Simulation summary

When a Zr2GeTe(0001) slab (P6_3/mmc) is calculated with r²SCAN+rVV10, the γ_surf is 1.40 J/m².

We ran r²SCAN+rVV10 on a Ba5Bi2O2(10-1) slab (Cc) (remark: perhaps lowered by a distortion) and found that its γ_surf is 0.61 J/m².

When a TiW7(312) slab (P4/mmm) is calculated with r²SCAN+rVV10, the γ_surf is 4.02 J/m².

When a Ba2BiScO6(210) slab (Fm-3m) is calculated with DFT-r2SCAN, the γ_surf is 1.23 J/m².

When a Mg2Pd3In(11-23) slab (R-3m) is calculated with DFT-r2SCAN, the γ_surf is 0.94 J/m².

We ran r²SCAN+rVV10 on a CaZrV2O8(310) slab (I-4m2) and found that its γ_surf is 0.92 J/m².

When the (01-12) surface of Ni3RhGa4 (R3) (no spin) is calculated with DFT-r2SCAN, the γ_surf is 1.62 J/m².

When the (100) surface of RuTeSe (P213) is calculated with r²SCAN+rVV10, the γ_surf is 1.21 J/m².

We ran DFT-r2SCAN on the (110) surface of Na2HgGeTe4 (I-4) and found that its γ_surf is 0.23 J/m².

We ran r²SCAN+rVV10 on an As2Te3(021) slab (P2_1/c) and found that its γ_surf is 0.33 J/m².

We ran r²SCAN+rVV10 on a CuCdGaS3(130) slab (C222_1) and found that its γ_surf is 0.65 J/m².

When the (11-1) surface of In3AsS3 (Cm) is calculated with r²SCAN+rVV10, the γ_surf is 0.63 J/m².

We ran DFT-r2SCAN on a Ca2ScPt7P3(118) slab (I-4m2) and found that its γ_surf is 1.33 J/m².

We ran r²SCAN+rVV10 on an alpha-CoI2(10-11) slab and found that its γ_surf is 0.31 J/m².

When a MgZnS2(100) slab (Pna2_1) is calculated with DFT-r2SCAN, the γ_surf is 0.56 J/m².

When a HfCoAl2(170) slab (Cmcm) (non-spin-polarized) is calculated with DFT-r2SCAN, the γ_surf is 2.20 J/m².